Computed values

bare germanium (001) wafer surface, 2×1 reconstructed, reaction P(SiH3)3(g) → P(SiH3)2* + SiH3* (dissociative adsorption; the two halves go to facing atoms of two dimer rows) at whichever two nearby dimer atoms give the lowest path (bare Ge and bare Ge), 2.56 nm² slab cell by r²SCAN+rVV10 => TS distance between the P and Ge atoms that become bonded 2.38 angstrom, TS distance between the Si and Ge atoms that become bonded 2.49 angstrom, TS bond length of the P–Si bond that is cleaved 2.70 angstrom, lower bound on the imaginary frequency of the transition state 50 cm-1